First-principles data

r2SCAN+D3(BJ)-ATM+SOC gives a neutral yttrium vacancy (V<sub>Y</sub>) in Y<sub>2</sub>Ir<sub>3</sub>Ga (P6<sub>3</sub>/mmc) (36 atoms per supercell, pure elements as reference) (remark: doubtful: it includes the strain energy of another functional's geometry) a ΔE<sub>f</sub> of 3.35 eV. PBEsol+D3 predicts that a neutral Li vacancy in Li4Sr3Si2N6 (C2/m) (45-atom cell, from the pure elements) (remark: doubtful: it includes the strain energy of another functional's geometry) has a ΔE<sub>f</sub> of 2.41 eV. DFT (PBEsol) gives a neutral Se-on-Cd antisite (site 5 of 8) in Cd4SSe3 (Pm) (32-atom cell, from the pure elements) a ΔE<sub>f</sub> of 2.87 eV. DFT (PBEsol) predicts that a neutral F interstitial in In3AlP3As (Cm) (32-atom cell, from the pure elements) has a ΔE<sub>f</sub> of -2.37 eV. r2SCAN+SOC predicts that a neutral iridium vacancy (V<sub>Ir</sub>) (site 2 of 3) in Ir<sub>3</sub>Rh (C2/m) (32-atom cell, Ir-rich growth conditions) (remark: doubtful: it includes the strain energy of another functional's geometry) has a ΔE<sub>f</sub> of 1.67 eV. r2SCAN meta-GGA predicts that a neutral H interstitial in IrB (P63/mmc) (32-atom cell, Ir-rich) has a ΔE<sub>f</sub> of 2.28 eV. r2SCAN meta-GGA predicts that a neutral lead vacancy (V<sub>Pb</sub>) (site 3 of 4) in Pb<sub>4</sub>Sn<sub>3</sub>S<sub>7</sub> (Cm) (42 atoms per supercell, pure elements as reference) has a ΔE<sub>f</sub> of 1.31 eV. HSE06 hybrid DFT gives a neutral H interstitial in ζ-V2O5 (C2/m) (42-atom cell, O-rich) (remark: doubtful: it includes the strain energy of another functional's geometry) a ΔE<sub>f</sub> of -1.04 eV.